Simulation summary

According to r²SCAN, BaAu2 (I41/amd) has a mean Ba Bader volume of 27.2 Å³ and a mean Au Bader volume of 30.0 Å³. According to HSE06, CuZn2F6 (P42/mnm) has a calculated smallest direct gap of 4.43 eV. According to r²SCAN, Pt7Zn (Fm-3m) has a calculated bandgap of 0.00 eV. According to r²SCAN, Ba2Ag3InAl4 (P-4m2) has a reflectance trough wavelength of 480 nm and a dip reflectance of 47 %. According to r2SCAN shifted to the HSE06 gap, CuIn3P2S2 (P-4m2) has a calculated E_onset − E_g of 0.04 eV, a direct absorption onset at α = 10 μm⁻¹ of 2.24 eV, a direct-transition absorption coefficient α(589 nm) of 5.9 per μm and an ideal solar conversion efficiency of a 0.5 micron thick PV cell without phonon-assisted absorption of 30.2 %. At the r²SCAN level, V4Cr2Ga3C3 (C2/c) shows a calculated bandgap of 0.00 eV. At the r2SCAN+rVV10 shifted to the HSE06 gap level, Sr4As2Se (Fd-3m) shows a direct-transition absorption coefficient α(589 nm) of 0.47 per μm and an ideal solar conversion efficiency of a 0.5 micron thick PV cell without phonon-assisted absorption of 14.8 %. At the r2SCAN+rVV10 level, K2P3 (Fddd) shows a K_0 of 21 GPa. At the r²SCAN level, Nb3RhN (Cmcm) shows a main component V_zz of the EFG tensor at Rh of 10.1 ×10²¹ V/m², a η of the EFG at Rh of 0.77, a main component V_zz of the EFG tensor at N of 0.55 ×10²¹ V/m², a η of the EFG at N of 0.81, a N quadrupolar coupling constant C_Q (absolute value) of 0.273 MHz and a max. NQR freq. (N) of 0.260 MHz. According to r2SCAN shifted to the HSE06 gap, KCaAlF6 (Imma) has a zero-frequency electronic refractive index of 1.39, an electronic part of the relative permittivity (ε_el) of 1.92, a n(589 nm) of 1.39, a long-wavelength birefringence of 0.007, a 589 nm birefringence of 0.007 and a ν_d of 120. According to r²SCAN, Sc3Pd2Zn3 (P-62m) has a ρ × λ (worst axis) of 21.4 ×10⁻¹⁶ Ω m². At the r2SCAN+rVV10 level, Rb4InAsCl12 (P4/mmm) shows a distance to the convex hull of 0.0 meV atom⁻¹, a cohesive energy of the solid of 3.03 eV/atom and a density ρ of 3.25 g/cc. According to r²SCAN, Fe2Ni5Cu (I4/mmm) has a shortest Fe–Ni distance of 2.48 Å, a shortest Ni–Cu distance of 2.48 Å and a Ni–Ni nearest-neighbor distance of 2.48 Å. At the r²SCAN level, MnAu3 (Pmmn) shows a site-projected magnetic moment of Mn of 4.31 Bohr magnetons. At the r2SCAN+U level, Ac2MnFeO6 (Cmmm) shows a modulus of the Mn atomic spin moment with SO coupling of 3.27 Bohr magnetons and a modulus of the Fe atomic spin moment with SO coupling of 3.88 Bohr magnetons. At the r2SCAN+rVV10 level, Ba2SnS4 (P21/c) shows a pressure derivative of the band gap of 21.3 meV/GPa, a calculated change in band gap per unit volumetric strain of -0.81 eV, a calculated volume deformation potential of the minimum direct band gap of -0.81 eV and a K of 38.2 GPa.